First-principles data

Crystal & Symmetry & Method & Electrons per atom (filled shells, Nb 4d) & Band centre from the Fermi level (filled shells, Nb 4d) [eV] & Electrons per atom (filled shells, C 2p) & Band centre from the Fermi level (filled shells, C 2p) [eV] & Electrons per atom (filled shells, N 2p) & Band centre from the Fermi level (filled shells, N 2p) [eV] \\
\hline
Nb8C3N2 & C2/m & r2SCAN meta-GGA & 3.9 & -3.09 & 3.2 & -4.45 & 4.0 & -5.88 \\